DFT results

According to optPBE-vdW, the MnAgZn (110) surface in No. 129 (7.9 Å film) has a work function of 4.80 eV.